formula & symmetry & system & functional & remark & result \\
\hline
IrRhNiAl3 & P3m1 & Hg substituting for Al (next to 3 Ir, 2 Ni and 3 Rh), 1 in 18 & PBEsol & - & near-Fermi-level density of states (DOS, window half-width ≈ 0.4 eV) 0.494 states/eV per atom \\
Sr5Ca2 & No. 15 & - & PET-OMAD-S (machine-learned potential) & - & GH 6.64 GPa; E_VRH 17.06 GPa; VRH Poisson's ratio 0.284; longitudinal sound speed in the polycrystalline material 2.948 km/s; shear sound speed (polycrystalline) 1.619 km/s; θD from elastic constants 147.3 K \\
YHfSb & P4/nmm & neutral Hf vacancy, 24-atom cell, from the pure elements & PBEsol & - & ΔEf 1.6 eV \\
CsRbAg2HfSe4 & P2 & Ta substituting for Hf, 1 in 4 & PBEsol & doubtful & M_tot per cell 0.500 μ_B; largest atomic spin magnetic moment 0.213 μ_B \\
Nb2Al3 & No. 12 & (100) face, 3.5 Å thick & PBEsol & - & vacuum work function 3.9 eV \\
Nb6WRh & No. 139 & Vac_{W}^0, 32 atoms per supercell, pure elements as reference & PBEsol & - & ΔEf 2.4 eV \\
LuPo & No. 225 & - & HSE06 & - & calculated bandgap 0.0 eV \\
W2Mo2GeSi7 & No. 99 & Ge_{Mo}^0 (next to 10 Si), 48 atoms per supercell, pure elements as reference & optPBE-vdW & doubtful: it includes the strain energy of another functional's geometry & ΔEf 5.9 eV \\